According to PBE0-D3(BJ), the gas-phase reaction [B(iBu)3]2 → 2 B(iBu)3 (remark: not checked against measurements; the dimer is a loose pair) has a Δ_dissH(298 K) of 28.8 kJ/mol and a ΔS of reaction at T = 298 K and p = 1 bar of 179 J/(mol K).
At the ωB97M-V//PBE0-D3(BJ) level, the gas-phase reaction Al2Me6 → 2 AlMe3 shows a Δ_dissH(298 K) of 87.7 kJ/mol, a ΔGr at 298 K and 1 bar of 28 kJ/mol, a ΔGr at 500 K and 1 bar of -10 kJ/mol and a ΔGr at 700 K and 1 bar of -45 kJ/mol.
At the PBE0-D3(BJ) level, the gas-phase reaction [AgEt]2 → 2 AgEt (remark: not checked against measurements) shows a Δ_dissH(298 K) of 70.0 kJ/mol and a ΔS of reaction at T = 298 K and p = 1 bar of 144 J/(mol K).
According to CCSD(T)//PBE0-D3(BJ), the gas-phase reaction [AlMe2(OAc)]2 → 2 AlMe2(OAc) (remark: not checked against measurements) has a Δ_dissH(298 K) of 118.3 kJ/mol.
At the RPBE//PBE0-D3(BJ) level, the gas-phase reaction Ti2I8 → 2 TiI4 (remark: not checked against measurements) shows an enthalpy change of dissociation at 298 K of -20.6 kJ/mol.
At the PBE0-D3(BJ) level, the gas-phase reaction [ZnMe(NEt2)]2 → 2 ZnMe(NEt2) (remark: not checked against measurements) shows a Δ_dissH(298 K) of 114.1 kJ/mol and a ΔS of reaction at T = 298 K and p = 1 bar of 192 J/(mol K).
According to r²SCAN-D4//PBE0-D3(BJ), the gas-phase reaction [TiCl4]2 → 2 TiCl4 (remark: not checked against measurements; the dimer is a loose pair) has a Δ_dissH(298 K) of 8.5 kJ/mol.
At the r²SCAN-D4//PBE0-D3(BJ) level, the gas-phase reaction [BMe3]2 → 2 BMe3 (remark: not checked against measurements; the dimer is a loose pair) shows a Δ_dissH(298 K) of 6.7 kJ/mol.
According to r²SCAN-D4//PBE0-D3(BJ), the gas-phase reaction [Ag(OtBu)]2 → 2 Ag(OtBu) (remark: not checked against measurements) has a Δ_dissH(298 K) of 178.3 kJ/mol.
According to r²SCAN-D4//PBE0-D3(BJ), the gas-phase reaction W2Cl10 → 2 WCl5 (remark: not checked against measurements; spin-orbit coupling is treated only roughly; a ground state's spin is unsure) has an enthalpy change of dissociation at 298 K of 64.3 kJ/mol.
At the r²SCAN-D4//PBE0-D3(BJ) level, the gas-phase reaction [BaI2]2 → 2 BaI2 (remark: not checked against measurements) shows a Δ_dissH(298 K) of 204.0 kJ/mol.
According to ωB97M-V//PBE0-D3(BJ), the gas-phase reaction [BeH2]2 → 2 BeH2 (remark: not checked against measurements) has a Δ_dissH(298 K) of 124.4 kJ/mol, a ΔGr at 298 K and 1 bar of 89 kJ/mol, a ΔGr at 500 K and 1 bar of 64 kJ/mol and a ΔGr at 700 K and 1 bar of 39 kJ/mol.